Computed values

compound & space group & theory & remark & heat of formation [eV/atom] \\
\hline
K3MgCoBiO6 & C2, monoclinic & r2SCAN & - & -1.63 \\
HfTaTiSi6 (hafnium tantalum titanium silicide) & P2, monoclinic & PBEsol & - & -0.62 \\
NiAlGe (nickel aluminum germanide) & P4/nmm, tetragonal & HSE06 & doubtful: it includes the strain energy of another functional's geometry & -0.40 \\
GaB3N2As2 & Imm2, orthorhombic & PET-OMat-S (machine-learned potential) & doubtful: it includes the strain energy of another functional's geometry & 0.18 \\